DFT results

trigonal PtTeSe [P3m1, trigonal] | MACE-MPA-0 (machine-learned potential) | volume: 23.9 Å³ per atom
tetragonal ordered HfGeSe₀.₅S₀.₅ [P4mm, tetragonal] | N12 | volume: 17.2 Å³ per atom